Formula & Space group & System & Functional & Density of states within about 0.4 eV of the Fermi energy [states/eV per atom] \\
\hline
ordered Mg$_{0.6}$Zn$_{0.4}$ & C2/m, no. 12 & Cu$_\text{Zn}$, 1 out of 12 & DFT-HSE06 & 0.269 \\